Simulation summary

Compound & Space group & System & Functional & Remark & Result \\
\hline
Sn3TeSeS4 & - & freestanding sheet & LDA & doubtful & hole mass (harmonic mean over directions) 0.475 m_e \\
CsGaBr6 & P1 & - & GW (G0W0@r2SCAN) & - & calculated band gap 4.95 eV \\